{"formula": "a-InGaZnO (In:Ga:Zn = 10:1:1)", "case": "O atom (bonded to 3 In; 2.87 Å from the defect) at interstitial H (charge +1; as a hydroxyl; nearest metals In at 2.7 Å, In at 2.7 Å, In at 2.8 Å, In at 2.8 Å and In at 2.9 Å)", "xc": "LAK on r2SCAN geometries", "remark": "such values missed their lab check; a learned potential made the glass", "¹⁷O quadrupolar coupling constant C_Q [MHz]": 4.78}
{"formula": "InGaZnO₄ (amorphous, quench rate = 270 K/ps)", "case": "Ga atom (bonded to 4 O; 3.61 Å from the defect) at an O vacancy (charge +2; the missing O was bonded to 1 In, 1 Ga and 2 Zn; nearest metals Ga at 2.2 Å, In at 2.4 Å, Zn at 2.7 Å, Zn at 2.9 Å and Ga at 3.3 Å)", "xc": "HSE06 on r2SCAN geometries", "remark": "such values missed their lab check; a learned potential made the glass", "⁷¹Ga quadrupolar coupling constant C_Q [MHz]": 7.7}
{"formula": "monoclinic hafnium oxide", "case": "In dopant on a Hf site paired with a H interstitial, charge 0, C1 symmetry, local vibrational mode: the highest of 2, mainly a stretch of O-H", "xc": "r²SCAN", "Δω_harm (H→D at the defect) [cm⁻¹]": -975.1, "H/D wavenumber ratio in the harmonic approximation on deuteration of the defect": 1.375, "harmonic wavenumber shift Δν for ¹⁸O-for-¹⁶O substitution at one oxygen atom 0.97 Å from the defect's hydrogen [cm⁻¹]": -11.2}
{"formula": "gaseous Nb2Br10", "case": "from the crystal with space group P-1, 1 formula unit per primitive cell", "xc": "rev-vdW-DF2", "molecular dipole moment [D]": 0.00, "lowest harmonic frequency ω_min [cm⁻¹]": 27, "mean r(Nb–Br) [Å]": 2.548}
{"formula": "wurtzite AlN with Sr on 4.17% of the cation sites and Ge on 4.17% of the cation sites", "case": "stress-free, one quasi-random Al44Sr2Ge2N48 cell", "xc": "r2SCAN+rVV10", "effective coordination number of N": 3.8, "mean bond length of nitrogen atoms [Å]": 1.895}
{"formula": "[Zn(C₁₀H₁₂N₂O₈)]²⁻ anion in water", "case": "distorted octahedral, singlet, ligand bound by 2 amine N and 4 carboxyl O; ligand, in any protonation state: ethylenediaminetetraacetate", "xc": "B3LYP-D4/C-PCM with no outer waters", "vibrational zero-point energy [kJ mol⁻¹]": 622.3, "coordination number of Zn": 6}
{"formula": "amorphous SiO2 of low density", "case": "one Ar atom, at one cell's bottleneck, in a ring of 8 Si and 8 O atoms, centred 2.74 Å from the nearest atom of the undisturbed glass, closest contact Ar to O 2.90 Å", "xc": "rev-vdW-DF2 on r2SCAN+rVV10 geometries", "remark": "not checked against measurements; the glass is a bond-switching model", "Ea for permeation (highest transition state on the easiest route through the glass vs. the free gas) [eV]": 0.10, "bottleneck energy of the easiest diffusion path through the glass, relative to the most stable site [eV]": 0.35}
{"formula": "decomposition of surface-bound WO₂F to surface-bound WOF and oxygen adatom on W(110)", "xc": "rev-vdW-DF2", "remark": "this method puts whole depositions too far uphill", "reaction energy with each species adsorbed separately [eV]": -0.70}
{"formula": "clean Si(001)-(2×1) apart from the reaction site", "case": "reaction H* + H* → H2(g) (recombinative desorption) at facing atoms of two dimer rows (Si-H and Si-H), 2.36 nm² cell", "xc": "RPBE//r2SCAN+rVV10", "remark": "not checked against measurements; a bare dimer is flat rather than buckled in some state; a state with two lone dangling bonds may have a lower, spin-polarized form; includes a rearrangement after desorption; its electronic state is in doubt", "energy cost of desorbing the gaseous product from the surface [eV]": -0.63}
{"formula": "dissociative electron capture by gaseous NbO₂F to give NbO₂⁻ and atomic fluorine", "xc": "PBE0-D3(BJ)//ωB97X-D3(BJ)", "remark": "not checked against measurements", "0 K thermochemical threshold energy [eV]": 4.28}
{"formula": "interstitial-type H defect near the boundary of non-crystalline HfO₂ on non-crystalline In₃GaZn₂O₈", "case": "0.8 Å into the amorphous In3GaZn2O8 from interface 2, bonded to 1 O at charge +1, bonded to 1 In at charge -1", "xc": "HSE06", "remark": "one site in one model", "spin-only total magnetic moment of the supercell, charge state -1 [μ_B]": 0.00, "minimum bond length at the H atom (H–In bond), charge state -1 [Å]": 1.788, "intrinsic atomic orbital (IAO) partial charge of H in charge state -1 [e]": -0.24}
{"formula": "the gas-phase dissociative electron attachment e⁻ + AlMe2(OtBu) → AlMe(OtBu) + CH3⁻", "xc": "B2GP-PLYP-D3(BJ)//ωB97X-D3(BJ)", "remark": "not checked against measurements", "0 K thermochemical threshold energy [eV]": 3.49}
{"formula": "the fcc Cu(111) / bcc Mo(110) junction", "case": "mean of 3 small samples, listed from the bottom up, matched at 10:8 surface cells, strained by up to 0.9%, each crystal's close-packed rows turned from the last one's by 6°, with about 25% of the atoms exchanged at random between the two interfacial planes", "xc": "r2SCAN + Landauer transport", "remark": "this method missed its lab check on sharp joins of pure metals; the mixing is imposed, and needn't be stable", "resistance–area product (RA) [fΩ m²]": 1.13}
{"formula": "tetragonal (P42/nmc) Hf0.5Zr0.5O2 with Si on 6.25% of the cation sites and uncompensated vacancies on 1.56% of the O sites", "case": "stress-free, one quasi-random Hf15Zr15Si2O63 cell", "xc": "r2SCAN+rVV10", "remark": "not checked against measurements; the tetragonal cell is distorted, and is tetragonal only on average", "theoretical energy band gap (counting any defect levels) [eV]": 1.45}
{"formula": "molybdenum (321) surface with adsorbed C₆H₆", "case": "1.67 nm² cell", "xc": "r2SCAN+rVV10//rev-vdW-DF2", "remark": "not checked against measurements; a forced packing, past saturation", "E_ads per adsorbate at 3.0 nm⁻² (average, negative = bound) [eV]": -2.01}
{"formula": "interface-adjacent O vacancy for o-HfO₂(100) on a-SiO₂", "case": "0.7 Å into the orthorhombic HfO2 from interface 1, total charge 0, reaction: among the atoms of the O vacancy + H2, a step that breaks O-Si and forms Hf-O and Hf-H", "xc": "HSE06", "remark": "one path at one site in one model; a more direct path may be much lower; a doubtful saddle; no saddle lies above both ends; not checked against measurements", "energy of the transition state with respect to the neutral site plus free H₂ [eV]": -0.18}
{"formula": "HfZrO₄ (HZO)", "sg": "Pc", "case": "C dopant on an O site, polar orthorhombic phase, Hf and Zr in alternate (001) planes, charge -2, at a 4-fold site of O, C1 symmetry, atom: the defect's C, with 2 Hf and 2 Zr as neighbours", "xc": "r²SCAN", "on-site IFC along the stiffest principal axis (rest of the lattice fixed) [eV/Å²]": 27.7, "on-site IFC (intermediate axis, other atoms fixed) [eV/Å²]": 21.3, "on-site force constant along the softest direction (all other atoms fixed) [eV/Å²]": 18.7}
{"formula": "bare C54 TiSi₂(001) surface", "case": "reaction Hf(NMe2)4 → C8H23HfN4* + H* (by C-H scission; Hf(NMe2)4 = tetrakis(dimethylamido)hafnium) at a full inhibitor layer of butylphosphonic acid (bound by BuPO3H2 → PC4H10O3* + H*; 3.8 per nm²), 1.57 nm² cell, gas at 10 Pa", "xc": "transition-state theory on optB88-vdW//r2SCAN+rVV10", "remark": "not checked against measurements; an unconfirmed saddle; assumes that the H is carried off; the slab has a lower form; with estimated vibrations", "log₁₀ of the net reaction rate per surface site (s⁻¹) at 150 °C, side reactions ignored": -13.6, "log₁₀ of the net reaction rate per surface site (s⁻¹) at 250 °C, side reactions ignored": -12.3, "log₁₀ of the net reaction rate per surface site (s⁻¹) at 350 °C, side reactions ignored": -11.5}
{"formula": "polar orthorhombic (Pca2_1) HfO₂, Y on 12.5% of cation sites, Si on 6.25% of cation sites, compensating O vacancies on 3.12% of O sites", "case": "stress-free, one quasi-random Hf26Y4Si2O62 cell, lowest unconstrained path found for polarization reversal in 32 formula units", "xc": "LDA", "remark": "not checked against measurements; the polar phase is strongly distorted", "transition-state energy for polarization switching, relative to the initial polar state [meV per formula unit]": 98.6}
{"formula": "CaNiN (calcium nickel nitride)", "sg": "P4₂/mmc", "case": "averaged over orientations, single crystal with fully diffuse surfaces", "xc": "r2SCAN + a Boltzmann size-effect model", "remark": "not checked against measurements; its bulk resistivity comes from a calculation that missed its lab check", "resistivity of a 5 nm wide square wire at 295 K [μΩ-cm]": 395, "resistivity of a 10 nm wide square wire at 295 K [μΩ-cm]": 216, "resistivity of a 20 nm wide square wire at 295 K [μΩ-cm]": 126, "resistivity of a 50 nm wide square wire at 295 K [μΩ-cm]": 71.3}
{"formula": "amorphous In-Ga-Zn oxide (In:Ga:Zn = 1:1:2)", "case": "In atom (bonded to 5 O; 3.10 Å from the defect) at interstitial H (charge -1; as a hydroxyl; nearest metals Ga at 2.3 Å, Zn at 2.4 Å, Zn at 2.5 Å, Zn at 2.5 Å and In at 3.1 Å)", "xc": "r²SCAN", "remark": "such values missed their lab check, which had only other elements; a learned potential made the glass; it may ionize in a larger cell; metals trap two of the electrons, and in HSE06 such forms are almost never as stable as charge +1", "¹¹⁵In C_Q [MHz]": -276, "asymmetry ηQ of the quadrupole coupling tensor": 0.62}
{"formula": "reaction cyclo[C(CH3)N(CH3)SiHN(CH3)]* → SiHN(C(CH3)(NCH3))(CH3)* on Ir(111)", "xc": "harmonic transition-state theory on RPBE//rev-vdW-DF2", "200 °C forward rate constant, log10(k/s⁻¹)": 4.8, "300 °C forward rate constant, log10(k/s⁻¹)": 6.3, "400 °C forward rate constant, log10(k/s⁻¹)": 7.4, "log10 kr (s⁻¹) for the reverse reaction at 300 °C": 4.4}
{"formula": "clean Ru(0001)", "case": "reaction Ru(chd)(CO)3 → Ru(chd)(CO)2* + CO* (Ru(chd)(CO)3 = tricarbonyl(1,3-cyclohexadiene)ruthenium) at a full inhibitor layer of trimethoxy(propyl)silane (bound by Si(nPr)(OMe)3 → SiC6H15O3* + ½ H2; 1.9 per nm²), 1.57 nm² cell, gas at 10 Pa", "xc": "transition-state theory on r2SCAN+rVV10", "remark": "not checked against measurements; from a constrained structure, not a true saddle; the inhibitors move aside, over an unknown barrier; the rate leaves out the wait in a deeper state, so may be far too fast; the top may be a constrained point on the way into the layer; with estimated vibrations", "log₁₀ of the net reaction rate per surface site (s⁻¹) at 150 °C, side reactions ignored": -10.4, "log₁₀ of the net reaction rate per surface site (s⁻¹) at 250 °C, side reactions ignored": -8.8, "log₁₀ of the net reaction rate per surface site (s⁻¹) at 350 °C, side reactions ignored": -7.7}
{"formula": "Si adatom on the Y-terminated YSi(010) surface (CrB structure)", "case": "ideal cut, lowest-energy termination", "xc": "r²SCAN", "remark": "not checked against measurements; this ideal face wouldn't be stable in equilibrium", "effective formation energy, measured from the perfectly stoichiometric bulk crystal at 300 °C [eV]": -0.47}
{"formula": "gas-phase dissociation Mg(iPr-amd) → Mg + iPr-amd", "case": "iPr-amd: N,N'-diisopropylacetamidinato", "xc": "PBE0-D3(BJ)//ωB97X-D3(BJ)", "remark": "not checked against measurements", "bond cleavage energy at 0 K [eV]": 2.53}
{"formula": "(0001) LaF₃", "case": "ligand transfer F* + SiCl4 → Cl* + SiFCl3, which hands Cl to a top La atom (originally bonded to 9 F; already with 2 Cl in place of as many F), 1.33 nm² cell", "xc": "RPBE//r2SCAN+rVV10", "remark": "r2SCAN+rVV10 missed its lab check on barriers; a higher saddle may lie on the way; other bonds change too", "ΔE‡ relative to the adsorbed state [eV]": 0.99, "transition-state energy vs. reactants at infinite separation [eV]": 1.39, "reverse reaction barrier with the products still adsorbed [eV]": 1.43, "largest cumulative energy rise from any state to a later one on the reaction and desorption pathway [eV]": 1.39}
{"formula": "gaseous GeMe2Cl⁻", "case": "singlet, anion of: chlorodimethylgermanium", "xc": "ωB97X-D3(BJ)", "centre-to-ligand Ge–C distance [Å]": 2.026, "germanium–chlorine distance [Å]": 2.363, "C–Ge–C valence angle [degrees]": 95, "angle between the Ge–C and Ge–Cl bonds [degrees]": 94}
{"formula": "a Si dangling bond (backed by three Si) near the interface of HfSiO4 on Si(001)", "case": "0.6 Å into the Si from interface 2, the lower (001) face of Si against HfSiO4", "xc": "r²SCAN", "remark": "one site in one model; the same calculation in HSE06 failed its lab check", "thermodynamic charge-state transition energy (0/-1) from the top of the silicon valence band [eV]": 0.60}
{"formula": "gas-phase dissociation RuCpMe(CO)2 → RuCpMe(CO) + CO", "xc": "PBE0-D3(BJ)//ωB97X-D3(BJ)", "remark": "not checked against measurements", "bond cleavage energy at 0 K [eV]": 2.27}
{"formula": "m-ZrO₂ (010) slab in vacuum (P21/c, 6 cation layers)", "case": "at -1.5% biaxial strain, bare", "xc": "r2SCAN+rVV10", "remark": "not checked against measurements", "distance between cation planes 1 and 2, counting inward from the surface (average of top and bottom faces) [Å]": 2.444, "distance between cation planes 2 and 3, counting inward from the surface (average of top and bottom faces) [Å]": 2.699, "distance between cation planes 3 and 4, counting inward from the surface (average of top and bottom faces) [Å]": 2.629}
{"formula": "AlH(CH₃)I(a) → Al(CH₃)I(a) + H(a) on the Al-terminated (001) face of θ-CuAl₂", "xc": "RPBE//rev-vdW-DF2", "remark": "this method puts whole depositions too far uphill", "reaction energy with each species adsorbed separately [eV]": 0.17}
{"formula": "gas-phase reaction V(OiPr)4 → VH(OiPr)3 + Me2CO", "xc": "ωB97M(2)//PBE0-D3(BJ)", "remark": "not checked against measurements", "ΔH_298K for the reaction [kJ mol⁻¹]": 191.3}